Y6InGaN8 in C2/m, +0.8% [010] uniaxial strain by DFT (LDA) => average volume per atom 13 Å^3/atom
CuAgCl2 in P4/mmm by DFT-PBE (remark: without LO-TO splitting) => top zone-centre optical mode 205 1/cm
Al2PAs in R3m, -2.4% biaxial strain in the (0001) plane by WC => strain-induced change in total energy 14.11 meV per atom, average in-plane stress (tensile positive) -4.436 GPa
L21 YCu2In by SevenNet-l3i5 (machine-learned potential) => VRH shear modulus G 26.27 GPa, modulus of elasticity (Hill average) 71.40 GPa, elastic constant C11 115.2 GPa, elastic constant C12 69.16 GPa, elastic constant C44 28.68 GPa, isotropic Poisson ratio (VRH) 0.359
Al4HfZrC5 in R3m, +3% biaxial strain in the (0001) plane, other dimensions held by DFT-PBEsol => density of states within about 0.4 eV of the Fermi energy 0.167 states/eV per atom, strain-induced change in total energy 31.60 meV per atom, average in-plane stress (tensile positive) 13.45 GPa
zinc-blende ZnS in F-43m, (001) plane strained biaxially by +2.4%, remaining dimensions unchanged by DFT-r2SCAN => orientationally averaged effective hole mass (harmonic average) 0.388 m_0; vs experiment: unstrained ZnS (zincblende, F-43m): hole mass 0.59 m_e (300 K)
Sn2SbBr in P-6m2 by DFT (LDA) => elastic constant C44 26.25 GPa, isotropic Poisson ratio (VRH) 0.322, polycrystalline P-wave velocity 3.324 km s⁻¹, S-wave velocity of the polycrystalline material 1.703 km s⁻¹, θD from elastic constants 182.1 K
Hg4Te3S in Cmmm by DFT-PBE => average volume per atom 29 Å^3/atom